First-principles data

rhombohedral Lu6MoO12 [R-3, No. 148], using the Sc6MoO12 cell parameters by DFT-PBEsol → elastic tensor component C33 402.0 GPa, elastic tensor component C44 89.21 GPa, polycrystalline Poisson's ratio ν (Hill average) 0.350, vL (polycrystal) 6.006 km/s, polycrystalline shear wave velocity 2.884 km/s, elastic Debye temperature θD 432.3 K
Gd2HfN2S2 [I4/mmm] by DFT-PBEsol → formation enthalpy -1.90 eV per atom
orthorhombic In5GaP5As [Pmm2, No. 25] by DFT-PBEsol → V/N 24.9 A^3/atom
Sr2Co3O5 [Immm] by DFT-PBEsol → net spin moment 0.70 Bohr magnetons per atom
monoclinic C6H2F4O2 [P21/c, No. 14], +2% (010) biaxial strain by rVV10 → frequency of the lowest Γ-point optical mode (negative values denote imaginary frequencies) 46.92 1/cm
rhombohedral Zr2IrCo3 [R-3m, No. 166] by DFT-PBEsol → D(E) averaged from about 0.2 eV below to about 0.2 eV above EF 1.175 states/eV per atom
orthorhombic ordered Ta0.5Nb0.5As [Imm2, No. 44], +2.4% (001) biaxial strain, out-of-plane dimension fixed by DFT-PBEsol (remark: without LO-TO splitting) → highest-frequency Γ mode without LO–TO splitting 250 1/cm
Ga5Al3Se5S3 [P3m1], at 4.5 GPa by r2SCAN+D3(BJ) (remark: doubtful) → me* 0.72 mₑ
monoclinic KNiSbBr2Cl4 [C2, No. 5] by DFT (LDA) → net spin moment 0.22 Bohr magnetons per atom
monoclinic Ca2Sc3Se6 [C2/m, No. 12] by DFT-HSE06 → V/N 24.3 A^3/atom
orthorhombic Ag10Au2In3Bi [Pmmm, No. 47] by AM05 → D(E) averaged from about 0.4 eV below to about 0.4 eV above EF 0.318 states/eV per atom
rhombohedral ordered Sn2.5Si0.5N4 [R-3m, No. 166] by DFT-PBEsol → theoretical bandgap 0.49 eV
tetragonal NbMo8 [I4/mmm, No. 139], -1% (001) biaxial strain by DFT-r2SCAN → D(E) averaged from about 0.2 eV below to about 0.2 eV above EF 0.523 states/eV per atom, strain energy 5.302 meV/atom, mean in-plane stress (negative in compression) -5.470 GPa
monoclinic Ga7AlAs2Sb6 [Pm, No. 6], +1.6% (001) biaxial strain by PET-OMAD-S+D3(BJ) (machine-learned potential) → V/N 26.5 A^3/atom
FeTi2Si2 [C2/m] by r2SCAN+rVV10 (remark: doubtful: it includes the strain energy of another functional's geometry) → formation enthalpy -0.67 eV per atom
CH7N7O4 [Pc], -2% biaxial strain in the (001) plane by r2SCAN+D4 → theoretical bandgap 2.47 eV
CdI2-type silicon disulfide by r2SCAN+rVV10 → theoretical direct band gap 2.325 eV
Ga2Al3PAs4 [Imm2], on the lattice of In2Al3PAs4 by GW (G₀W₀@r2SCAN) → theoretical bandgap 1.80 eV
tetragonal B7N4P3 [I-4m2, No. 119], +1% uniaxial strain parallel to [100] by TASK → theoretical bandgap 0.96 eV
La2AlSi2 [Immm] by optB86b-vdW → formation enthalpy -0.67 eV per atom
thortveitite-type yttrium disilicate, pressure: 3 GPa by HSE06+BSE → 589 nm refractive index with excitonic contributions included 1.847 [observed: Y2Si2O7 (phase not stated) at ambient pressure: refractive index 1.744 (at 589 nm, greatest principal value)]
tetragonal TaIr [P4/nmm, No. 129] by DFT (LDA) (remark: doubtful: it includes the strain energy of another functional's geometry) → formation enthalpy -0.32 eV per atom
orthorhombic zinc metasilicate (ZnSiO3) [Ibam, No. 72], -2% uniaxial strain parallel to [001] by MS1 → strain energy 3.354 meV/atom, uniaxial stress (+ tensile, − compressive) -3.731 GPa
SrBi2S6 [P-31m] by DFT-HSE06 → theoretical direct band gap 0.774 eV